{"formula": "extra In atom at an interstitial site near the amorphous Al₂O₃/amorphous InGaZn₄O₇ interface", "case": "4.6 Å into the amorphous Al2O3 from interface 1, bonded to 5 O at charge +3, bonded to 1 Al + 3 O at charge +1", "xc": "HSE06 hybrid DFT", "remark": "one site in one model; one charge is only metastable; includes a wider rearrangement of the stack; not converged with the cell's size; this method missed its lab check", "+3/+2 CTL referenced to the VBM of amorphous InGaZn₄O₇ [eV]": 3.57, "E_CBM(a-InGaZn₄O₇) − ε(+3/+2) [eV]": -1.09, "+3/+2 CTL referenced to the VBM of amorphous Al₂O₃ [eV]": 3.68, "E_CBM(a-Al₂O₃) − ε(+3/+2) [eV]": 1.76, "+3/+1 CTL referenced to the VBM of amorphous InGaZn₄O₇ [eV]": 2.85, "E_CBM(a-InGaZn₄O₇) − ε(+3/+1) [eV]": -0.38}
{"formula": "V_O with added N near the a-HfO₂/a-InGaZn₄O₇ interface", "case": "depth in a-HfO₂ = 0.2 Å, relative to interface 1", "xc": "r2SCAN meta-GGA", "remark": "one site in one model; a metastable level in HSE06; includes a wider rearrangement of the stack; the same calculation in HSE06 missed its lab check", "+4/+3 CTL referenced to the VBM of amorphous InGaZn₄O₇ [eV]": 0.97, "+3/+2 CTL referenced to the VBM of amorphous InGaZn₄O₇ [eV]": 0.71}